Computed values

SnSi3O8 in P-4m2, tetragonal
functional: DFT (PBE)
computed smallest direct gap: 3.651 eV

Ca3ZnO4 in Imm2, orthorhombic
functional: HSE06@PBE
computed smallest direct gap: 3.749 eV

InSe, sheet
functional: DFT (PBE)
computed smallest direct gap: 1.435 eV

SiGe in P3m1, trigonal, applied [1-100]–[0001] shear of +1.5%
functional: HSE06@PBE
computed smallest direct gap: 1.121 eV

TiSiO4 in Cmmm, orthorhombic
functional: PBEsol+U
computed smallest direct gap: 1.385 eV

Y3Au3Sb4 in I-43d, +2.4% biaxial strain in the (001) plane
functional: HSE06@PBE
computed smallest direct gap: 1.006 eV

ZnO in F-43m, cubic
functional: hybrid DFT (HSE06)
computed smallest direct gap: 2.301 eV
observed: band gap 3.27 eV (zinc blende)

HfSSe in P3m1, -1% biaxial strain in the (0001) plane
functional: GW (G0W0 from PBE)
computed smallest direct gap: 2.244 eV

Li2TeO3 in C2/c, monoclinic, -3.6% equibiaxial strain in (001)
functional: PBE+D3(BJ)
computed smallest direct gap: 3.373 eV

ZrPtS4 in P2/m, monoclinic, +1.6% equibiaxial strain in (100)
functional: DFT (PBEsol)
computed smallest direct gap: 0.742 eV

B6P5N in Cm, monoclinic, applied [100]–[010] shear of +1.5%
functional: DFT-LDA
computed smallest direct gap: 1.756 eV

ZrGe2N4 in R3m, rhombohedral, -1.5% uniaxial strain parallel to [0001]
functional: hybrid DFT (HSE06)
computed smallest direct gap: 2.243 eV